DFT results

With AM05, we obtain for Nb replacing Sc in Sc₂PdCu₂ (space group P4/mbm, no. 127) (on 1 of 12 sublattice sites) (remark: doubtful: it includes the strain energy of another functional's geometry) a ΔE_sub of 1.21 eV.
With EAM (force field), we obtain for the (100) surface of TiPdNiAu (space group I4̄m2, no. 119) (t_film = 5.8 Å) a specific surface energy of 1.39 J/m^2.
With PBEsol+DMFT, we obtain for a neutral Mn vacancy defect in Rb₂MnF₅ (space group P4/mmm, no. 123) (simulation box of 32 atoms) a largest screened d-shell local moment in the paramagnetic phase of 3.923 Bohr magnetons and a largest instantaneous d-electron local moment of 3.995 Bohr magnetons.
With vdW-DF3-opt1, we obtain for a neutral Nb-on-Mo antisite (site 3 of 3) in NbMo₁₁Al₄ (space group I4̄2m, no. 121) (simulation box of 32 atoms) (remark: doubtful: the average over energy may be far from the value at the Fermi level itself, and can even change the other way) a N(E) within ~0.4 eV of EF of 0.430 states/eV per atom.
With r2SCAN+SOC, we obtain for the (010) surface of Y₂CuAl₃ (space group Cm, no. 8) (t_film = 11.1 Å) a vacuum work function of 3.84 eV.
Calculations on a two-dimensional structure of ordered HfS₁.₅Te₀.₅ (space group Pm, no. 6) (1 layer thick) with HLE17 (remark: doubtful) yield an ionization potential of 6.41 eV.
With r2SCAN meta-GGA, we obtain for the (101) surface of CaFe2Si2 (space group I4/mmm) (3.6 Å film) a net magnetic moment μ of 0.79 μB/atom.
Calculations on a (001)-oriented film of Ta₂Rh₂In (~8 Å thick, indexed on the ordered crystal's axes, outermost Ta replaced by Mo) with rVV10 yield a vacuum work function of 4.73 eV.